Computed values

1. reaction dmap* + H2O* → Hdmap* + OH* on Ni(111), Hdmap: 1-dimethylamino-2-propanol, dmap: 1-dimethylamino-2-propoxide: rev-vdW-DF2 breaking O-H bond distance at the TS 1.38 Å, r(O···H) of the newly forming bond in the transition structure 1.08 Å, ν‡ (magnitude of the imaginary frequency, fixed slab) 53 cm⁻¹, q_ads(TS), net Bader charge -0.50 e, ΔE_ZPE‡ for the forward reaction -0.05 eV
2. H2O* + O* → 2 OH* on the Si-terminated Mo3Si(110) surface: rev-vdW-DF2 breaking O-H bond distance at the TS 1.22 Å, r(H···O) of the newly forming bond in the transition structure 1.22 Å, ν‡ (magnitude of the imaginary frequency, fixed slab) 746 cm⁻¹, q_ads(TS), net Bader charge -1.38 e